Formula  System  Method  Remark  Bulk-to-segregation-site energy difference for the solute, substitutional in bulk WSi₂ as reference (negative = exothermic segregation) [eV]
Sb substituting for Si at the (211) twin boundary in C11b WSi2  substituting on the most open Si site, one solute atom per 0.85 nm²  r²SCAN  not checked against measurements  -1.24